DFT results

crystal  symmetry  method  electronic DOS in a window of about ±0.2 eV centered on the Fermi energy [states/eV per atom]
Pb3Si2C3  Pm  PBE+D3  0.294